Q: What does r²SCAN molecular dynamics give for the recoil ejection of GeCl from the surface of Ge(100)-(2×1), with one Cl on each dimer atom (kick 50° from the outward normal at a random open azimuth to the group GeCl as a whole, which has 3 Ge-Ge bonds to the surface and whose Ge lies 2.03 Å below the highest atom, 1.28 nm² cell at 0 K, one trajectory after a recoil of 10.4 eV)?
A: The outward normal displacement Δz of GeCl at 148.96 fs is 3.50 Å, the outward normal displacement Δz of GeCl at 174.03 fs is 4.00 Å, the outward normal displacement Δz of GeCl at 203.47 fs is 4.50 Å, the outward normal displacement Δz of GeCl at 243.37 fs is 5.02 Å and the outward normal displacement Δz of GeCl at 288.73 fs is 5.52 Å.